crystal & case & functional & remark & result \\
\hline
vacant O site near the boundary between non-crystalline La2O3 and non-crystalline SiO2 & interface 2, depth 2.9 Å into a-La2O3, 4 lanthanum neighbors & HSE06 hybrid DFT & one site in one model; the glass itself may hold the carrier; includes a wider rearrangement of the stack; the carrier is trapped on other atoms nearby; not converged with the cell's size; this method missed its lab check; includes rebonding & optical (vertical) transition level ε_opt(0→+1) with respect to the valence band maximum of amorphous La2O3 3.48 eV; E_relax after vertical transition (0 → +1) 0.87 eV; mass-weighted structural difference between the equilibrium geometries in charge states +1 and 0 5.2 amu^½ Å \\
vacant O site near the boundary between non-crystalline La2O3 and non-crystalline HfO2 & interface 2, depth 4.1 Å into a-HfO2, 3 hafnium neighbors & HSE06 hybrid DFT & one site in one model; this method missed its lab check & optical (vertical) transition level ε_opt(+1→0) with respect to the valence band maximum of amorphous La2O3 4.05 eV; E_relax after vertical transition (+1 → 0) 0.91 eV; optical (vertical) transition level ε_opt(0→+1) with respect to the valence band maximum of amorphous La2O3 2.17 eV; E_relax after vertical transition (0 → +1) 0.97 eV; mass-weighted structural difference between the equilibrium geometries in charge states +1 and 0 4.3 amu^½ Å \\